CdGe2Te2Br2 [P-3m1]
functional: DFT (r2SCAN)
incompressibility: 17 GPa